S3 Ti1 Tl2 [P2_1/m] / r2SCAN / net moment: 0.00 μB per atom
KClF2 [P4/mmm] / HSE06 / net moment: 0.00 μB per atom
K2MgCl4 [I4/mmm] / r2SCAN / net moment: 0.00 μB per atom
chalcopyrite-type NaPN2 / PBE0 / net moment: 0.00 μB per atom
Li1 Sn2 [P4/mmm] / r2SCAN / net moment: 0.00 μB per atom
S7 Y5 [C2/m] / r2SCAN / net moment: 0.00 μB per atom
Ba2 Cu2 Hg1 [R-3m] / r2SCAN / net moment: 0.08 μB per atom
Br1 In1 S1 Sn1 [Pmn2_1] / optB86b-vdW / net moment: 0.00 μB per atom
Al1 Rb1 Si1 [P4/nmm] / r2SCAN / net moment: 0.00 μB per atom
LiFeS2 [I-42d] / r2SCAN+rVV10 / net moment: 0.00 μB per atom
Li1 P1 Rb1 [I4/mmm] / r2SCAN+rVV10 / net moment: 0.00 μB per atom
N2 O3 Ti3 [Cmcm] / PBEsol / net moment: 0.00 μB per atom
chalcopyrite TlCuSe2 / r2SCAN+rVV10 / net moment: 0.00 μB per atom
As1 Cd1 In4 Rb2 [P4/nmm] / PBEsol / net moment: 0.00 μB per atom
Na2Pt [P6/mmm] / r2SCAN / net moment: 0.00 μB per atom
SrH2 (strontium hydride) [P4/nmm] / HSE06 / net moment: 0.00 μB per atom